Relaxed structures from a DFT study of the step Ge2H6(g) → Ge2H5* + H* (at the two atoms of one dimer (bare Ge and bare Ge)) on clean Si(001)-2×1

They can include metastable forms, forms that only their symmetry keeps from distorting, and reference structures, such as a clean host or a free molecule. Many lattices were held, and may come from another functional. Learned potentials proposed many of the starting structures, and made any amorphous part.

A slab (4 Ge, 38 H and 110 Si atoms), relaxed in r2SCAN+rVV10 with the first 64 atoms held:
152
Lattice="15.3748 0 0 0 15.3748 0 0 0 23" pbc="T T F"
H 1.922 0.789 4.75
H 5.766 0.789 4.75
H 9.609 0.789 4.75
H 13.453 0.789 4.75
H 1.922 3.055 4.75
H 5.766 3.055 4.75
H 9.609 3.055 4.75
H 13.453 3.055 4.75
H 1.922 4.633 4.75
H 5.766 4.633 4.75
H 9.609 4.633 4.75
H 13.453 4.633 4.75
H 1.922 6.899 4.75
H 5.766 6.899 4.75
H 9.609 6.899 4.75
H 13.453 6.899 4.75
H 1.922 8.476 4.75
H 5.766 8.476 4.75
H 9.609 8.476 4.75
H 13.453 8.476 4.75
H 1.922 10.742 4.75
H 5.766 10.742 4.75
H 9.609 10.742 4.75
H 13.453 10.742 4.75
H 1.922 12.32 4.75
H 5.766 12.32 4.75
H 9.609 12.32 4.75
H 13.453 12.32 4.75
H 1.922 14.586 4.75
H 5.766 14.586 4.75
H 9.609 14.586 4.75
H 13.453 14.586 4.75
Si 1.922 1.922 5.718
Si 5.766 1.922 5.718
Si 9.609 1.922 5.718
Si 13.453 1.922 5.718
Si 1.922 5.766 5.718
Si 5.766 5.766 5.718
Si 9.609 5.766 5.718
Si 13.453 5.766 5.718
Si 1.922 9.609 5.718
Si 5.766 9.609 5.718
Si 9.609 9.609 5.718
Si 13.453 9.609 5.718
Si 1.922 13.453 5.718
Si 5.766 13.453 5.718
Si 9.609 13.453 5.718
Si 13.453 13.453 5.718
Si 0 1.922 7.077
Si 3.844 1.922 7.077
Si 7.687 1.922 7.077
Si 11.531 1.922 7.077
Si 0 5.766 7.077
Si 3.844 5.766 7.077
Si 7.687 5.766 7.077
Si 11.531 5.766 7.077
Si 0 9.609 7.077
Si 3.844 9.609 7.077
Si 7.687 9.609 7.077
Si 11.531 9.609 7.077
Si 0 13.453 7.077
Si 3.844 13.453 7.077
Si 7.687 13.453 7.077
Si 11.531 13.453 7.077
Si 3.911 -0.001 8.43
Si 7.68 -0.001 8.437
Si 15.357 -0.001 8.438
Si 3.866 3.843 8.433
Si 7.637 3.845 8.439
Si 11.547 3.843 8.434
Si 15.316 3.842 8.427
Si 3.905 7.687 8.431
Si 7.658 7.683 8.425
Si 11.581 7.687 8.43
Si 15.356 7.686 8.432
Si 3.861 11.532 8.431
Si 7.624 11.534 8.429
Si 11.543 11.534 8.431
Si 15.316 11.535 8.424
Si 11.592 15.373 8.435
Si 1.956 -0.001 9.687
Si 1.895 3.842 9.684
Si 9.592 3.852 9.712
Si 1.95 7.688 9.688
Si 9.618 7.686 9.68
Si 1.891 11.532 9.684
Si 9.577 11.54 9.688
Si 9.645 15.367 9.705
Si 5.743 3.842 9.889
Si 13.429 3.834 9.88
Si 5.789 7.685 9.889
Si 13.472 7.686 9.879
Si 5.736 11.532 9.884
Si 13.431 11.545 9.871
Si 5.798 15.372 9.886
Si 13.477 15.371 9.896
Si 1.924 1.922 11.012
Si 9.614 1.92 11.025
Si 1.924 5.764 11.009
Si 9.584 5.783 11.024
Si 1.918 9.612 11.012
Si 9.545 9.61 10.975
Si 9.613 13.447 11.038
Si 1.924 13.451 11.012
Si 5.769 1.917 11.294
Si 13.451 1.92 11.302
Si 5.775 5.759 11.298
Si 13.468 5.757 11.279
Si 5.773 9.613 11.287
Si 13.463 9.623 11.261
Si 13.444 13.447 11.308
Si 5.778 13.452 11.293
Si 11.391 9.619 12.412
Si 3.741 1.817 12.546
Si 0.108 2.028 12.546
Si 0.11 5.652 12.544
Si 7.805 5.68 12.548
Si 11.438 5.776 12.516
Si 3.741 5.87 12.541
Si 3.744 9.504 12.533
Si 0.098 9.721 12.544
Si 7.795 9.719 12.529
Si 0.106 13.348 12.544
Si 3.748 13.564 12.54
Si 11.429 1.788 12.567
Si 7.795 1.996 12.55
Si 7.791 13.321 12.567
Si 11.414 13.533 12.568
Si 0.992 0 13.279
Si 2.856 3.844 13.281
Si 10.501 3.788 13.293
Si 0.98 7.688 13.272
Si 2.874 11.533 13.271
Si 8.678 15.343 13.285
Si 10.56 11.536 13.472
Ge 8.275 7.707 13.742
Ge 10.773 7.729 13.751
Si 3.217 0 13.997
Si 0.629 3.841 14.007
Si 8.287 3.835 13.971
Si 3.205 7.69 13.986
Si 0.65 11.535 13.993
Si 8.232 11.505 14.046
Si 10.903 15.352 14.01
H 11.191 11.387 15.092
H 7.806 7.717 15.209
H 13.601 11.007 15.343
Ge 11.827 8.184 15.888
H 13.221 7.552 16
Ge 12.282 10.567 15.991
H 11.008 7.809 17.123
H 12.057 11.277 17.328

A slab (4 Ge, 38 H and 110 Si atoms), relaxed in rev-vdW-DF2 with the first 64 atoms held:
152
Lattice="15.3748 0 0 0 15.3748 0 0 0 23" pbc="T T F"
H 1.922 0.789 4.75
H 5.766 0.789 4.75
H 9.609 0.789 4.75
H 13.453 0.789 4.75
H 1.922 3.055 4.75
H 5.766 3.055 4.75
H 9.609 3.055 4.75
H 13.453 3.055 4.75
H 1.922 4.633 4.75
H 5.766 4.633 4.75
H 9.609 4.633 4.75
H 13.453 4.633 4.75
H 1.922 6.899 4.75
H 5.766 6.899 4.75
H 9.609 6.899 4.75
H 13.453 6.899 4.75
H 1.922 8.476 4.75
H 5.766 8.476 4.75
H 9.609 8.476 4.75
H 13.453 8.476 4.75
H 1.922 10.742 4.75
H 5.766 10.742 4.75
H 9.609 10.742 4.75
H 13.453 10.742 4.75
H 1.922 12.32 4.75
H 5.766 12.32 4.75
H 9.609 12.32 4.75
H 13.453 12.32 4.75
H 1.922 14.586 4.75
H 5.766 14.586 4.75
H 9.609 14.586 4.75
H 13.453 14.586 4.75
Si 1.922 1.922 5.718
Si 5.766 1.922 5.718
Si 9.609 1.922 5.718
Si 13.453 1.922 5.718
Si 1.922 5.766 5.718
Si 5.766 5.766 5.718
Si 9.609 5.766 5.718
Si 13.453 5.766 5.718
Si 1.922 9.609 5.718
Si 5.766 9.609 5.718
Si 9.609 9.609 5.718
Si 13.453 9.609 5.718
Si 1.922 13.453 5.718
Si 5.766 13.453 5.718
Si 9.609 13.453 5.718
Si 13.453 13.453 5.718
Si 0 1.922 7.077
Si 3.844 1.922 7.077
Si 7.687 1.922 7.077
Si 11.531 1.922 7.077
Si 0 5.766 7.077
Si 3.844 5.766 7.077
Si 7.687 5.766 7.077
Si 11.531 5.766 7.077
Si 0 9.609 7.077
Si 3.844 9.609 7.077
Si 7.687 9.609 7.077
Si 11.531 9.609 7.077
Si 0 13.453 7.077
Si 3.844 13.453 7.077
Si 7.687 13.453 7.077
Si 11.531 13.453 7.077
Si 3.91 -0.001 8.443
Si 7.679 -0.001 8.449
Si 15.358 -0.001 8.449
Si 3.864 3.843 8.445
Si 11.545 3.843 8.446
Si 15.316 3.842 8.441
Si 3.905 7.686 8.444
Si 7.658 7.683 8.437
Si 11.58 7.688 8.444
Si 15.357 7.686 8.445
Si 3.86 11.532 8.443
Si 7.623 11.534 8.441
Si 11.543 11.534 8.443
Si 15.316 11.535 8.437
Si 11.593 15.373 8.448
Si 7.636 3.845 8.452
Si 1.954 -0.001 9.714
Si 1.895 3.842 9.711
Si 9.592 3.852 9.737
Si 1.949 7.688 9.715
Si 9.617 7.686 9.705
Si 1.892 11.532 9.711
Si 9.577 11.54 9.711
Si 9.644 15.367 9.73
Si 5.741 3.842 9.908
Si 13.427 3.833 9.899
Si 5.79 7.684 9.909
Si 13.473 7.687 9.898
Si 5.734 11.532 9.903
Si 13.43 11.546 9.89
Si 5.799 15.373 9.905
Si 13.479 15.37 9.915
Si 1.924 5.763 11.049
Si 9.542 9.61 11.012
Si 1.923 1.922 11.051
Si 9.613 1.92 11.062
Si 9.583 5.782 11.061
Si 1.918 9.612 11.051
Si 9.614 13.446 11.073
Si 1.925 13.451 11.051
Si 5.768 1.918 11.321
Si 13.451 1.919 11.328
Si 5.774 5.758 11.327
Si 13.472 5.757 11.304
Si 5.772 9.613 11.314
Si 13.467 9.624 11.288
Si 13.445 13.447 11.335
Si 5.778 13.454 11.319
Si 11.396 9.623 12.451
Si 3.746 1.808 12.591
Si 11.435 1.777 12.611
Si 0.101 2.038 12.592
Si 7.789 2.006 12.596
Si 0.104 5.643 12.591
Si 7.799 5.667 12.593
Si 11.445 5.773 12.555
Si 3.746 5.879 12.588
Si 3.75 9.493 12.579
Si 0.094 9.729 12.591
Si 7.789 9.735 12.574
Si 0.101 13.338 12.59
Si 7.787 13.315 12.609
Si 11.419 13.546 12.61
Si 3.754 13.574 12.585
Si 0.994 0 13.326
Si 2.854 3.844 13.329
Si 10.494 3.782 13.339
Si 0.981 7.687 13.322
Si 2.877 11.533 13.316
Si 8.681 15.345 13.329
Si 10.554 11.545 13.513
Ge 8.257 7.708 13.793
Ge 10.775 7.729 13.804
Si 3.235 0 14.088
Si 0.61 3.841 14.098
Si 8.264 3.834 14.065
Si 3.223 7.691 14.079
Si 0.637 11.535 14.08
Si 8.212 11.51 14.134
Si 10.921 15.351 14.099
H 11.214 11.397 15.144
H 7.787 7.717 15.277
H 13.648 11.046 15.411
Ge 11.87 8.182 15.944
H 13.282 7.55 16.035
Ge 12.319 10.585 16.06
H 11.067 7.796 17.205
H 12.079 11.302 17.407

A slab (4 Ge, 38 H and 110 Si atoms), relaxed in PBEsol with the first 64 atoms held:
152
Lattice="15.3748 0 0 0 15.3748 0 0 0 23" pbc="T T F"
H 1.922 0.789 4.75
H 5.766 0.789 4.75
H 9.609 0.789 4.75
H 13.453 0.789 4.75
H 1.922 3.055 4.75
H 5.766 3.055 4.75
H 9.609 3.055 4.75
H 13.453 3.055 4.75
H 1.922 4.633 4.75
H 5.766 4.633 4.75
H 9.609 4.633 4.75
H 13.453 4.633 4.75
H 1.922 6.899 4.75
H 5.766 6.899 4.75
H 9.609 6.899 4.75
H 13.453 6.899 4.75
H 1.922 8.476 4.75
H 5.766 8.476 4.75
H 9.609 8.476 4.75
H 13.453 8.476 4.75
H 1.922 10.742 4.75
H 5.766 10.742 4.75
H 9.609 10.742 4.75
H 13.453 10.742 4.75
H 1.922 12.32 4.75
H 5.766 12.32 4.75
H 9.609 12.32 4.75
H 13.453 12.32 4.75
H 1.922 14.586 4.75
H 5.766 14.586 4.75
H 9.609 14.586 4.75
H 13.453 14.586 4.75
Si 1.922 1.922 5.718
Si 5.766 1.922 5.718
Si 9.609 1.922 5.718
Si 13.453 1.922 5.718
Si 1.922 5.766 5.718
Si 5.766 5.766 5.718
Si 9.609 5.766 5.718
Si 13.453 5.766 5.718
Si 1.922 9.609 5.718
Si 5.766 9.609 5.718
Si 9.609 9.609 5.718
Si 13.453 9.609 5.718
Si 1.922 13.453 5.718
Si 5.766 13.453 5.718
Si 9.609 13.453 5.718
Si 13.453 13.453 5.718
Si 0 1.922 7.077
Si 3.844 1.922 7.077
Si 7.687 1.922 7.077
Si 11.531 1.922 7.077
Si 0 5.766 7.077
Si 3.844 5.766 7.077
Si 7.687 5.766 7.077
Si 11.531 5.766 7.077
Si 0 9.609 7.077
Si 3.844 9.609 7.077
Si 7.687 9.609 7.077
Si 11.531 9.609 7.077
Si 0 13.453 7.077
Si 3.844 13.453 7.077
Si 7.687 13.453 7.077
Si 11.531 13.453 7.077
Si 3.916 -0.001 8.432
Si 7.68 -0.001 8.437
Si 15.358 -0.001 8.437
Si 3.866 3.843 8.432
Si 7.633 3.846 8.44
Si 11.546 3.844 8.433
Si 15.311 3.842 8.428
Si 3.913 7.687 8.433
Si 7.656 7.684 8.424
Si 11.584 7.687 8.431
Si 15.357 7.686 8.432
Si 3.861 11.532 8.43
Si 7.617 11.534 8.43
Si 11.542 11.534 8.429
Si 15.31 11.535 8.424
Si 11.598 15.373 8.435
Si 1.894 3.841 9.683
Si 9.591 3.854 9.713
Si 1.952 7.688 9.688
Si 9.618 7.687 9.679
Si 1.89 11.532 9.682
Si 9.574 11.542 9.687
Si 1.958 15.373 9.688
Si 9.647 15.368 9.706
Si 5.739 3.843 9.89
Si 13.424 3.833 9.879
Si 5.793 7.687 9.894
Si 13.476 7.686 9.878
Si 5.732 11.532 9.886
Si 13.425 11.547 9.869
Si 5.803 15.371 9.889
Si 13.482 15.371 9.895
Si 1.923 1.922 11.017
Si 9.613 1.921 11.028
Si 1.925 5.763 11.012
Si 9.588 5.784 11.029
Si 1.919 9.613 11.016
Si 9.543 9.612 10.976
Si 1.923 13.449 11.017
Si 9.61 13.448 11.042
Si 5.769 1.917 11.29
Si 13.451 1.92 11.296
Si 5.778 5.759 11.298
Si 13.474 5.757 11.273
Si 5.775 9.615 11.29
Si 13.467 9.623 11.253
Si 13.443 13.448 11.303
Si 5.777 13.45 11.294
Si 11.398 9.619 12.405
Si 3.744 1.8 12.545
Si 0.103 2.045 12.546
Si 7.791 2.015 12.548
Si 0.11 5.631 12.543
Si 11.447 5.78 12.513
Si 3.745 5.887 12.539
Si 3.745 9.491 12.535
Si 0.096 9.736 12.54
Si 7.798 9.734 12.535
Si 0.1 13.328 12.542
Si 3.747 13.577 12.543
Si 11.433 1.77 12.563
Si 7.806 5.663 12.55
Si 7.788 13.304 12.572
Si 11.415 13.559 12.565
Si 2.844 3.844 13.234
Si 10.48 3.78 13.239
Si 0.994 7.686 13.221
Si 2.848 11.534 13.234
Si 8.691 15.344 13.237
Si 1.003 15.373 13.23
Si 10.551 11.549 13.437
Ge 8.274 7.706 13.728
Ge 10.766 7.732 13.745
Si 3.212 0 14.024
Si 0.632 3.839 14.036
Si 8.283 3.833 14.005
Si 3.203 7.691 14.011
Si 0.629 11.531 14.024
Si 10.899 15.356 14.036
Si 8.239 11.505 14.075
H 11.21 11.417 15.075
H 7.821 7.715 15.21
H 13.656 10.989 15.25
Ge 11.81 8.21 15.885
Ge 12.327 10.578 15.936
H 13.188 7.535 16.034
H 10.958 7.889 17.123
H 12.159 11.294 17.29
